Computed values

Within GGA-PBEsol, Li5PO (space group P4/mmm) is found to have a formation energy of -1.06 eV/atom.

Na3Ba3Sb2Bi (space group P-62m) was studied in DFT-LDA, where its formation energy equals -0.87 eV/atom.

Within RPA@r2SCAN, Ga2B2N3As (space group Imm2) is found to have a formation energy of -0.01 eV/atom.

Within r2SCAN+rVV10, Sr3SiH2 (space group Cmcm) is found to have a formation energy of -0.53 eV/atom.

BaCa3Zn2N2As2 (space group Pm) was studied in r²SCAN, where its formation energy equals -1.02 eV/atom.

Hg2GePbP4 (space group I-4) was studied in GGA-PBEsol, where its formation energy equals 0.09 eV/atom.

the titanium manganese telluride TiMnTe8 (space group P422) was studied in HSE (remark: doubtful: it includes the strain energy of another functional's geometry), where its formation energy equals -0.27 eV/atom.

Na2ZnSiTe4 (space group I-4) was studied in PET-OMat-S+D3(BJ) (machine-learned potential), where its formation energy equals -0.46 eV/atom.

Within MACE-MPA-0 (machine-learned potential), intermetallic HfZr3Co4 (space group Pmmm) is found to have a formation energy of -0.31 eV/atom.

Within HSE, SrAg2SiO3Se (space group P1) (remark: doubtful) is found to have a formation energy of -1.72 eV/atom.

MgAs2O6 (space group P-31m) was studied in MACE-MPA-0 (machine-learned potential), where its formation energy equals -1.77 eV/atom.

Within HSE, TaW6Al (space group P4/mmm) (remark: doubtful: it includes the strain energy of another functional's geometry) is found to have a formation energy of 0.06 eV/atom.

Within r²SCAN, tetragonal SnTiO3 (space group P4mm) (remark: doubtful: it includes the strain energy of another functional's geometry) is found to have a formation energy of -2.44 eV/atom.

SiGe8C (space group R3m) was studied in GGA-PBEsol, where its formation energy equals 0.27 eV/atom.

Within GGA-PBEsol, Fe2AuCo2NiGa2 (space group P-4m2) is found to have a formation energy of -0.12 eV/atom.

Within PET-OMat-S (machine-learned potential), intermetallic CuFePb (space group P4/nmm) is found to have a formation energy of 0.27 eV/atom.